Formula; Symmetry; Method; Result
Rb3VF5; P63/mcm; r2SCAN+U; formation energy from the elements -2.88 eV per atom
YNiB4 (yttrium nickel boride); Cmmm; DFT (r2SCAN); "elastic shear modulus 152 GPa; elastic modulus (E) 365 GPa"
pentasodium aluminate; Pmmn; DFT (PBE); formation energy from the elements -1.79 eV per atom
CsFeO3 (cesium iron oxide); P6_3/mmc; r2SCAN+U; magnetization M 0.00 Bohr magnetons per atom